First-principles data

Within PBEsol, ThNi₂Si₂ (thorium nickel silicide) (space group I4/mmm, tetragonal) is found to have a formation energy from the elements of -0.9 eV atom⁻¹.
Ti₂WReN₄ (titanium tungsten rhenium nitride) (space group P6̄m2, hexagonal) was studied in r2SCAN, where its formation energy from the elements equals -0.9 eV atom⁻¹.
Within r2SCAN, Zn₃As₂S₆ (space group I4̄3m, cubic) is found to have a formation energy from the elements of -0.6 eV atom⁻¹.
Within r2SCAN, Nb₃O (niobium oxide) (space group R3̄c, rhombohedral) is found to have a formation energy from the elements of -1.0 eV atom⁻¹.
BaRh2Ge2 (space group I4/mmm) was studied in r2SCAN, where its formation energy from the elements equals -0.8 eV atom⁻¹.
Na₂LiMgB₆C₆ (space group Cm, monoclinic) was studied in r2SCAN, where its formation energy from the elements equals -0.2 eV atom⁻¹.
Mg₂Ti₃O₈ (magnesium titanium oxide) (space group P1̄, triclinic) was studied in PBE0, where its formation energy from the elements equals -3.1 eV atom⁻¹.
HgGe₅Si₂SbAs (space group P3m1, trigonal) was studied in r2SCAN, where its formation energy from the elements equals 0.0 eV atom⁻¹.
Within r2SCAN, MgCuP₇ (magnesium copper phosphide) (space group P2₁3, cubic) is found to have a formation energy from the elements of -0.2 eV atom⁻¹.
Within r2SCAN+rVV10, KNbSe2 (space group P-6m2) is found to have a formation energy from the elements of -1.2 eV atom⁻¹.
Within HSE06+D3, Ga(IO₃)₃ (space group P6₃, hexagonal) is found to have a formation energy from the elements of -0.6 eV atom⁻¹.
Within r2SCAN, BeAl₄Te₇ (beryllium aluminum telluride) (space group C2, monoclinic) is found to have a formation energy from the elements of -0.5 eV atom⁻¹.
Within r2SCAN, Ba₅Bi₆O₁₈ (barium bismuth oxide) (space group C2/m, monoclinic) is found to have a formation energy from the elements of -1.8 eV atom⁻¹.
Within HSE06+D3, SiNF₇ (space group R3m, rhombohedral) is found to have a formation energy from the elements of -2.0 eV atom⁻¹.
Within r2SCAN, ScBe₆C₄ (scandium beryllium carbide) (space group R3̄m, rhombohedral) is found to have a formation energy from the elements of -0.3 eV atom⁻¹.
LiMgTiNbO6 (space group R3) was studied in r2SCANh, where its formation energy from the elements equals -3.0 eV atom⁻¹.